Calculated properties

| crystal | case | theory | remark | net spin on the atom (in its Voronoi cell) [electrons] |
|---|---|---|---|---|
| beta-SiC | point defect Mn_Si, 3C polytype, charge +1, spin 1, about Td symmetry, nucleus: Mn with 4 C at 1.92 Å, part of the defect and with the most spin | PBEsol on HSE06 geometries | may be spin-contaminated | 2.040 |
| monoclinic HfO2 | Nb_Hf–Si_Hf, charge -2, spin 1/2, about C1 symmetry, nucleus: Si with 3 O at 1.65 to 1.70 Å, part of the defect, 3.71 Å from the atom with the most spin | PBEsol on HSE06 geometries | may be spin-contaminated | -0.523 |